Calculated properties

compound; case; theory; sum of C atomic spin populations [electrons]; sum of S atomic spin populations [electrons]; sum of Si atomic spin populations [electrons]; sum of V atomic spin populations [electrons]
4H-CSi; S-for-C substitution adjacent to a vanadium-for-Si substitution, 4H, charge state 0, S = 3/2, C(k) and Si(k) sites, approx. Cs symmetry; PBEsol on HSE06 geometries; 0.41; 0.09; 0.61; 1.88